Calculated properties

Task: estimate the rev-vdW-DF2 result for Mn2P2S3Te3 (space group Cm, No. 8).
Answer: magnetic moment per atom 0.90 μ_B/atom